Formula	Space group	Method	Clamped-ion dielectric permittivity ε(∞)	Frequency of the softest optical mode at the Brillouin-zone center [cm⁻¹]	Highest optical phonon frequency for q → 0 including the nonanalytic term [cm⁻¹]
ThSiO4	I41/amd	HSE06	3.36	123	1048
Hf3SiO8	I-42m, no. 121	HSE06	4.13	84	935